Simulation summary

* Ti2FeN (P4/nmm): r2SCAN (remark: the magnetic order is undecided) maximum local moment m_max 2.52 μB, saturation magnetic polarisation Js 0.45 T, abs((N_↑ − N_↓)/(N_↑ + N_↓)) at EF 8 %, energy advantage of parallel spin alignment over the best alternative arrangement 2 meV per magnetic atom
* VAu2N (Pm): r2SCAN maximum local moment m_max 0.66 μB, saturation magnetic polarisation Js 0.00 T, abs((N_↑ − N_↓)/(N_↑ + N_↓)) at EF 0.00 %, energy advantage of parallel spin alignment over the best alternative arrangement -19 meV per magnetic atom
* ScOsO4 (I41md): r2SCAN maximum local moment m_max 1.16 μB, saturation magnetic polarisation Js 0.00 T
* L12 FeNi3 (Pm-3m): r2SCAN maximum local moment m_max 3.19 μB, saturation magnetic polarisation Js 1.43 T, abs((N_↑ − N_↓)/(N_↑ + N_↓)) at EF 58 %, energy advantage of parallel spin alignment over the best alternative arrangement 101 meV per magnetic atom; vs experimental value: ordered moment = 2.97 μB (Cu3Au type (L1_2), for Fe, 298 K, neutron diffraction and magnetization), saturation magnetisation = 1.265 T (300 K)
* WFe2CoP2 (Pmn2_1): revTPSS maximum local moment m_max 1.50 μB, saturation magnetic polarisation Js 0.26 T, abs((N_↑ − N_↓)/(N_↑ + N_↓)) at EF 20 %, energy advantage of parallel spin alignment over the best alternative arrangement 12 meV per magnetic atom
* HoMn2FeB2 (P6/mmm): r2SCAN (remark: 4f moments left out) maximum local moment m_max 2.33 μB, saturation magnetic polarisation Js 1.04 T, abs((N_↑ − N_↓)/(N_↑ + N_↓)) at EF 50 %, energy advantage of parallel spin alignment over the best alternative arrangement 6 meV per magnetic atom
* Mn4Fe2Ga3 (P-3m1): r2SCAN maximum local moment m_max 3.48 μB, saturation magnetic polarisation Js 1.80 T, abs((N_↑ − N_↓)/(N_↑ + N_↓)) at EF 35 %, energy advantage of parallel spin alignment over the best alternative arrangement 20 meV per magnetic atom
* Ir2SiO7 (C2/c): r2SCAN maximum local moment m_max 0.30 μB, saturation magnetic polarisation Js 0.00 T, abs((N_↑ − N_↓)/(N_↑ + N_↓)) at EF 0.00 %, energy advantage of parallel spin alignment over the best alternative arrangement -14 meV per magnetic atom
* Sr5O3 (Cmcm): r2SCAN maximum local moment m_max 0.05 μB, saturation magnetic polarisation Js 0.00 T
* CrMoO4 (I4_1md): HSE06 maximum local moment m_max 2.46 μB, saturation magnetic polarisation Js 0.74 T, energy advantage of parallel spin alignment over the best alternative arrangement 3 meV per magnetic atom
* Y2AgNiO5 (P2_1/c): r2SCAN+U (remark: the magnetic order is undecided) maximum local moment m_max 1.04 μB, saturation magnetic polarisation Js 0.09 T, energy advantage of parallel spin alignment over the best alternative arrangement 0.0 meV per magnetic atom
* SrNi5 (Cmcm): r2SCAN maximum local moment m_max 0.73 μB, saturation magnetic polarisation Js 0.36 T, abs((N_↑ − N_↓)/(N_↑ + N_↓)) at EF 59 %, energy advantage of parallel spin alignment over the best alternative arrangement 29 meV per magnetic atom
* Ta3MoFe8 (R3m): r2SCAN maximum local moment m_max 2.58 μB, saturation magnetic polarisation Js 1.33 T, abs((N_↑ − N_↓)/(N_↑ + N_↓)) at EF 24 %, energy advantage of parallel spin alignment over the best alternative arrangement 10.9 meV per magnetic atom
* NaMnNbO3 (P3m1): r2SCAN+U maximum local moment m_max 3.84 μB, saturation magnetic polarisation Js 0.00 T, energy advantage of parallel spin alignment over the best alternative arrangement -234 meV per magnetic atom
* MgNpTiO6 (P-1): r2SCAN maximum local moment m_max 0.94 μB, saturation magnetic polarisation Js 0.00 T, energy advantage of parallel spin alignment over the best alternative arrangement -5.8 meV per magnetic atom
* Ni2ZrO4 (P1): r2SCAN+U maximum local moment m_max 1.68 μB, saturation magnetic polarisation Js 0.20 T, energy advantage of parallel spin alignment over the best alternative arrangement -39 meV per magnetic atom
* Zr2VSi (P42/n): r2SCAN maximum local moment m_max 2.12 μB, saturation magnetic polarisation Js 0.00 T, abs((N_↑ − N_↓)/(N_↑ + N_↓)) at EF 0.00 %, energy advantage of parallel spin alignment over the best alternative arrangement -188 meV per magnetic atom
* CuMgMnPtSe4 (P3m1): r2SCAN+rVV10 (remark: the magnetic order is undecided) maximum local moment m_max 4.27 μB, saturation magnetic polarisation Js 0.30 T, abs((N_↑ − N_↓)/(N_↑ + N_↓)) at EF 82 %, energy advantage of parallel spin alignment over the best alternative arrangement 2 meV per magnetic atom
* MoAgAsS (P-6m2): r2SCAN+rVV10 (remark: the magnetic order is undecided) maximum local moment m_max 0.11 μB, saturation magnetic polarisation Js 0.02 T, abs((N_↑ − N_↓)/(N_↑ + N_↓)) at EF 1 %, energy advantage of parallel spin alignment over the best alternative arrangement 0.1 meV per magnetic atom
* Fe21Ga7O40 (P1): r2SCAN+U maximum local moment m_max 3.96 μB, energy advantage of parallel spin alignment over the best alternative arrangement -129 meV per magnetic atom
* CuIn2GeO6 (C2/c): r2SCAN maximum local moment m_max 0.68 μB, saturation magnetic polarisation Js 0.00 T, energy advantage of parallel spin alignment over the best alternative arrangement -1 meV per magnetic atom
* NiCO3·5H2O (P-1): r2SCAN+rVV10 maximum local moment m_max 1.69 μB, saturation magnetic polarisation Js 0.00 T, energy advantage of parallel spin alignment over the best alternative arrangement -2 meV per magnetic atom
* Ho2Fe2Si2C (C2/m): r2SCAN (remark: 4f moments left out) maximum local moment m_max 1.42 μB, saturation magnetic polarisation Js 0.00 T, abs((N_↑ − N_↓)/(N_↑ + N_↓)) at EF 0.00 %, energy advantage of parallel spin alignment over the best alternative arrangement -36 meV per magnetic atom
* Y5C (P6_3/mmc): r2SCAN (remark: the magnetic order is undecided) maximum local moment m_max 0.39 μB, saturation magnetic polarisation Js 0.03 T, abs((N_↑ − N_↓)/(N_↑ + N_↓)) at EF 10 %, energy advantage of parallel spin alignment over the best alternative arrangement -12 meV per magnetic atom